Compound, Case, Method, Remark, Result
the gas-phase dissociative electron attachment e⁻ + Al(nPr)Cl → AlCl⁻ + nPr, -, ωB97M-V//ωB97X-D3(BJ), not checked against measurements, thermochemical reaction threshold ΔE(0 K) 1.13 eV
polar orthorhombic HfO2 (space group 29) with cation-site Pb at 3.12% and compensating O vacancies on 1.56% of the O sublattice, "no applied stress, Hf31PbO63 quasirandom supercell (one configuration), homogeneous reversal via polar-spacer layer interchange", r2SCAN+rVV10, not checked against measurements; another path to the same state is lower, ferroelectric switching barrier 96.7 meV per formula unit